Calculated properties

Task: estimate the r2SCAN on HSE06 geometries result for a Zr-for-Al substitution adjacent to a Hf-for-Al substitution in corundum (Al2O3) (charge -1, spin 1/2, about C1 symmetry).
Answer: net spin on all the Al atoms 0.03 electrons, net spin on all the Hf atoms 0.27 electrons, net spin on all the O atoms 0.31 electrons and net spin on all the Zr atoms 0.38 electrons

Q: What does rev-vdW-DF2 give for Rh in place of one Si atom 2.3 Å below the Mo/Si-terminated tetragonal MoSi2(110) surface?
A: The height of Rh above the clean surface's top atoms is -2.17 Å, the displacement of Rh from the lattice site is 0.18 Å, the distance from Rh to the nearest Si is 2.50 Å, the distance from Rh to the nearest Mo is 2.56 Å, the Bader charge of Rh is -0.70 e and the largest displacement of a host atom is 0.10 Å.

Q: What does rev-vdW-DF2//r2SCAN+rVV10 give for the reaction AsH3(g) + Cl* → AsH2* + HCl(g) (exchange with a surface group; the molecule's H atom bonds to the surface group's Cl atom, and the rest of the molecule stays on the surface) at a surface Ga atom on otherwise clean GaAs(111)A-2×2 (a neighbouring As bears H, 1.66 nm² cell) (remark: not checked against measurements)?
A: The activation barrier (from the adsorbed state) is 1.16 eV, the transition-state energy (relative to the separated reactants) is 0.72 eV, the reverse barrier (from the adsorbed products) is 0.18 eV and the overall barrier (largest rise from any state to a later one, desorption included) is 1.35 eV.

Q: What does PBEsol on HSE06 geometries give for Ti on Hf's site next to interstitial O in HfO2 [Pca21] (charge -1, spin 1/2, about C1 symmetry, nucleus: O with 1 O at 2.02 Å and 3 Hf at 2.06 to 2.35 Å, part of the defect and with the most spin) (remark: this charge is never the stable one; the electron may be partly the host's own)?
A: The isotropic ¹⁷O hyperfine coupling a is -38.9 MHz, the axial ¹⁷O hyperfine coupling b (A∥ = a + 2b) is -73.8 MHz, the quadrupole coupling eQVzz/h of ¹⁷O is -6.11 MHz and the net spin on the atom (in its Voronoi cell) is 0.461 electrons.

Q: What does HSE06-D3(BJ)//r2SCAN+rVV10 with a CCSD(T) cluster correction give for the etch step (*C)2(*CH)CH + H2O(g) → (*C)(*CH)CH(OH) + *CH (H2O breaking the C-C back bond) on C(100)-(2×1):H diamond with one H per dimer C (1.01 nm² cell) (remark: r2SCAN+rVV10 missed its lab check on barriers)?
A: The activation barrier (from the adsorbed state) is 5.56 eV, the transition-state energy (relative to the separated reactants) is 5.46 eV, the reverse barrier is 1.85 eV and the overall barrier (largest rise from any state to a later one) is 5.56 eV.

Task: estimate the RPBE//r2SCAN+rVV10 result for the reaction H2O(g) → OH* + H* (dissociative adsorption; OH goes to the Ga atom and H to the Sb atom) at two bonded surface atoms (bare Ga and bare Sb) on clean GaSb(110) surface (1.58 nm² cell) (remark: r2SCAN+rVV10 missed its lab check on barriers).
Answer: activation barrier (from the adsorbed state) 1.42 eV, transition-state energy (relative to the separated reactants) 1.09 eV and reverse barrier 0.65 eV

Q: What does hybrid DFT (HSE06) give for chromium ad-atom on a free-standing InSe sheet one layer thick (remark: such sites, shapes and spins missed their lab check)?
A: The net spin moment (charge -1) is 5 μB, the distance from the Cr atom to its nearest neighbour, Se (charge -1) is 2.49 Å, the height of the Cr atom above the sheet's outer atomic plane (charge -1) is 0.54 Å and the Bader charge of the Cr atom (charge -1) is 0.74 e.

Q: What does dielectric-dependent range-separated hybrid r2SCAN give for F on Te's site in free-standing monolayer GaTe?
A: The highest stable charge is 1 e and the lowest stable charge is -1 e.

Task: estimate the r2SCAN+rVV10 result for a surface Cl atom (bonded to Si, and to C of the adsorbate; 0.1 Å above the adsorbate-free surface's top heavy atom) beside intact adsorbed CH2 on (2×1)-reconstructed Si(100) surface with each dimer atom capped by one Cl (coverage 0.85 per nm²) (remark: at best metastable, as a reacted form is lower).
Answer: bond length Cl-Si 2.33 Å and bond length Cl-C (to the adsorbate) 1.85 Å

Task: estimate the ωB97X-D3(BJ) result for an intermediate of the gas-phase protolysis Rh(hfac)(CO)2 + N2H4 → Rh(NH2NH)(CO)2 + Hhfac (singlet, whose only reacting bonds are the old H-N and the new Rh-N; Hhfac: hexafluoroacetylacetone (enol), hfac: hexafluoroacetylacetonate).
Answer: H-O distance (bond that the reaction forms) 1.58 Å and H-O Mayer bond order (bond that the reaction forms) 0.20

Q: What does binary-encounter-Bethe (BEB) theory on G0W0 levels//ωB97X-D3(BJ) give for gaseous RuOI (name: iodooxoruthenium) (remark: not checked against measurements; a ground state's spin is unsure)?
A: The peak total electron-impact ionization cross section is 12.6 Å² and the electron energy at the peak of the ionization cross section is 68 eV.

Task: estimate the HSE06 on r2SCAN geometries result for an O atom (neighbours Ga at 1.90 Å (which has 5 O), In at 2.17 Å (6 O), In at 2.23 Å (4 O), In at 2.41 Å (5 O); 2.73 Å from the defect) at interstitial H (charge -1; as H on metal; nearest metals Zn at 1.7 Å, In at 1.8 Å, Zn at 2.8 Å, Ga at 3.1 Å and In at 3.2 Å) in a-InGaZnO (In:Ga:Zn = 3:1:1) (remark: such values missed their lab check; a learned potential made the glass; usually not the lowest form at this charge).
Answer: quadrupole coupling C_Q of ¹⁷O 3.15 MHz and field-gradient asymmetry η 0.77

Task: estimate the r2SCAN+rVV10 result for the reaction O-AlMe(OiPr)* + H2O → O-Al(OH)(OiPr)* + CH4 (co-reactant's ligand exchange; following O-H* + AlMe2(OiPr) → O-AlMe(OiPr)* + CH4; the grafted Al is bonded to two O and one OH of the surface) on monoclinic ZrO2(001) bearing 7.5 bridging OH per nm² (hydroxylated) (1.07 nm² cell).
Answer: highest occupied level of the slab (before the step, relative to vacuum) -6.41 eV, lowest unoccupied level of the slab (before the step, relative to vacuum) -2.67 eV, highest occupied level of the slab (after the step, with any gaseous product gone, relative to vacuum) -6.44 eV and lowest unoccupied level of the slab (after the step, with any gaseous product gone, relative to vacuum) -2.12 eV

Q: What does optB88-vdW//rev-vdW-DF2 give for SiH2I2 adsorbed on a PtSi(011) slab (axes b < a < c), Si-terminated and precovered with 10.1 F per nm² (1.58 nm² cell) (remark: the same calculation in rev-vdW-DF2 missed its lab check on clean surfaces; the surface itself rearranges; the layer rearranges into a lower form than its reference; an adsorbed state may be short-lived; it may split as it lands; the layer has a lower arrangement that the search missed; may include a further rebuilding of the surface; it binds differently on the clean surface)?
A: The change in adsorption energy from the clean surface (positive if weaker) is 0.10 eV.

Task: estimate the DD-PBE0 on HSE06 geometries result for a Pd-for-Ti substitution in rutile (TiO2) (charge -2, spin 1, about D2h symmetry, nucleus: O with 2 Ti at 1.86 Å and 1 Pd at 2.16 Å, 2.16 Å from the atom with the most spin, mean of 4 alike).
Answer: isotropic ¹⁷O hyperfine coupling a -27.9 MHz, axial ¹⁷O hyperfine coupling b (A∥ = a + 2b) -7.01 MHz, quadrupole coupling eQVzz/h of ¹⁷O -2.69 MHz and net spin on the atom (in its Voronoi cell) 0.086 electrons

Q: What does hybrid DFT (HSE06) give for a W-for-Hf substitution adjacent to a C-for-O substitution in HfZrO4 [Pc, monoclinic] (polar orthorhombic phase, Hf and Zr in alternate (001) planes, charge +1, spin 1/2, on the O site with 2 Hf and 1 Zr at a mean 2.11 Å, about C1 symmetry, nucleus: Zr with 6 O at 2.03 to 2.26 Å and 1 C at 2.36 Å, 2.36 Å from the atom with the most spin) (remark: this charge is never the stable one)?
A: The net spin on the atom (in its Voronoi cell) is -0.002 electrons, the net s spin on the atom (in its PAW sphere) is -0.001 electrons and the net d spin on the atom (in its PAW sphere) is -0.003 electrons.

Task: estimate the optB88-vdW on rev-vdW-DF2 geometries result for an ordered monolayer of the phosphonic acid C6H2F5O3P (R-PO(OH)2 → RPO3H* + H*, R = pentafluorophenyl, H* on a surface anion) on bare monoclinic WO3(001) (1.84 molecules per nm², 1 per cell) (remark: this kind of calculation missed its lab check; such changes were mostly too negative; protons moved, so the layer isn't quite the equation's product).
Answer: change in work function on coating (the step in the vacuum level, with no band bending) -0.76 eV

Task: estimate the r2SCAN on HSE06 geometries result for interstitial H in diamond-cubic Ge [Fd-3m] (at the measured lattice, charge 0, spin 1/2, about D3d symmetry, nucleus: Ge with 4 Ge at 2.45 Å, 4.02 Å from the atom with the most spin, mean of 12 alike) (remark: this charge is never the stable one; probably depends on the cell's size).
Answer: net spin on the atom (in its Voronoi cell) 0.003 electrons

Q: What does HSE06 ΔSCF give for a Si atom (bonded to 4 O at 1.58 to 1.65 Å; 3.3 Å from the defect's centre; 0.7 Å into the amorphous SiO2 from the interface) at interstitial H (charge -1; 0.5 Å into the amorphous SiO2 from the interface) in a stack of amorphous SiO2 capped with amorphous Hf0.5Zr0.5O2 (remark: atoms' shifts narrowly missed their lab check; one small model of the interface; includes a wider rearrangement of the stack; the frozen core made Si's shifts 12% too large in test molecules)?
A: The core-level Si 2p binding-energy shift (relative to the same atom without the defect) is 0.40 eV.

Task: estimate the DFT (r2SCAN) result for a Zn atom (bonded to 3 O; to 4 O without the defect; 1.76 Å from the defect) at an O vacancy holding one H (charge -1; as H on metal; the missing O was bonded to 1 In and 2 Zn; nearest metals Zn at 1.6 Å, Zn at 1.8 Å, In at 1.8 Å, Zn at 2.8 Å and In at 2.9 Å) in a-InGaZnO (In:Ga:Zn = 1:1:4) (remark: not checked against measurements; a learned potential made the glass; metals trap two of the electrons, and in HSE06 such forms are almost never as stable as charge +1; without the cell's charged background, about 0.2 eV higher per unit of positive charge; with the core hole its sign may differ).
Answer: initial-state Zn 1s binding-energy shift (relative to its element's mean in the defect-free film) 1.01 eV and initial-state Zn 1s binding-energy shift (relative to the same atom without the defect) 0.86 eV

Q: What does PBEsol on r2SCAN+rVV10 geometries give for a shorted capacitor of tetragonal (P4mm) PbTiO3 (001) between VN(001) electrodes (16 cation planes thick, ending in TiO2 below and PbO above, rock-salt VN strained to fit the film, abrupt single-domain model, polarized toward the top interface) (remark: the same calculation in HSE06 missed its lab check; the electrode is strained by up to 5.3%; sensitive to spin; carriers spilled into the film in r2SCAN+rVV10, so barriers and fields reflect a pinned band edge, not the interface; electrons in the film probably pin an interface's barrier)?
A: The electron barrier (interface that the polarization points away from) is 0.02 eV, the electron barrier (interface that the polarization points toward) is -0.12 eV, the hole barrier (interface that the polarization points away from) is 1.67 eV and the hole barrier (interface that the polarization points toward) is 1.82 eV.

Q: What does PBEsol ΔSCF on r2SCAN geometries give for an added O atom (bonded to 5 Ti at 2.09 to 2.22 Å; 2.3 Å into the electrode from the electrode's outer plane) at interstitial O (2.3 Å into the electrode from the electrode's outer plane) in a stack of TiN(001)/m-HfO2(010)/TiN(001) stack (remark: atoms' shifts narrowly missed their lab check; one small model of the interface; the stack has a lower, rebuilt form; includes a wider rearrangement of the stack; atoms move off their sites)?
A: The core-level O 1s binding energy (from the Fermi level, calibrated to one measured line) is 531.05 eV.

Q: What does ωB97X-D3(BJ) give for gaseous WH2F4?
A: The dipole moment is 0.91 D.

Q: What does hybrid DFT (HSE06) give for V_Si + 3 H near the Si4O5N2/Si(001) interface (1.0 Å into the Si from interface 1) (remark: one site in one model)?
A: The net spin moment (charge state +2) is 1 μB and the largest Hirshfeld spin of one atom, on Si (charge state +2) is 0.49 μB.